When tetragonal Pd4Cu5 (I4/mmm) is calculated with r²SCAN, the cell volume per atom is 13.1 Å^3/atom. We ran HSE on orthorhombic Ga2GeTe (Pmn21) and found that its calculated VBM–CBM gap is 0.49 eV. We ran HSE on tetragonal NaCu2SiS2F3 (P-4) and found that its formation energy is -1.78 eV atom⁻¹. We ran r²SCAN on CoBe8Ga (R-3m) and found that its bulk modulus is 130 GPa. When PtSnTe2Cl2 (R-3m) is calculated with r2SCAN+rVV10, the magnetic moment is 0.00 μB per atom. We ran GGA-PBEsol on monoclinic MoO2 (P21/c) (wavelength: 555, thickness: 200) and found that its CIE 1976 colour parameter b* is 9, its CIELAB chroma is 19, its solar-weighted absorptance of a planar surface is 56 %, its visible light transmittance of a film 200 nm thick is 1 %, its spectral width of the hyperbolic region is 0.00 eV and its polarization contrast in reflectance at 555 nm is 7 points. We ran anisotropic Eliashberg theory in r2SCAN on BaGeSi (I41md) (spin-orbit: if heavy) and found that its anisotropic Eliashberg Tc with the r2SCAN functional (incl. SOC correction, if any) is 2.0 K. When tetragonal BiSc2GeO2 (P4/nmm) is calculated with GGA-PBEsol, the density is 6.35 g/cm3, the energy relative to competing phases is 104 meV atom⁻¹ and the DOS(E_F) is 0.25 per eV per atom. When trigonal MgZnSbI (P-3m1) is calculated with HSE, the calculated VBM–CBM gap is 0.41 eV. When Zr3Nb2Sn3 (P63/mcm) is calculated with r²SCAN, the density is 7.93 g/cm3, the energy of cohesion is 5.47 eV atom⁻¹ and the DOS(E_F) is 0.665 per eV per atom. When tetragonal PtPa3SnN4 (P4/mmm) is calculated with the learned potential PET-MAD, at its own relaxed structure and not DFT's, the mean atomic volume of the MLFF-optimized structure is 17.62 Å^3/atom, the MLIP formation energy (MLIP-relaxed structures) is -1.705 eV atom⁻¹ and the MLIP energy above competing phases (MLIP-relaxed structures) is 174 meV atom⁻¹. When the orthorhombic Na2Li2Ca8BiSb3O4(100) surface (Pmmm) is calculated with r2SCAN+rVV10, the surface energy σ is 1.13 J/m^2.